According to RPBE at r2SCAN's lattice, Sn on Ga's site next to interstitial N in wurtzite GaN in P63mc (charge 0, C1 but nearly Cs symmetry) has a length of the defect's N-N bond of 1.577 Å. At the r2SCAN level, Ga on Al's site next to interstitial N in wurtzite AlN in P63mc (charge +3, C1 symmetry) (remark: the structure may be metastable in r2SCAN) shows a length of the defect's N-N bond of 1.126 Å and a total magnetic moment (spin contribution) of 0 Bohr magnetons.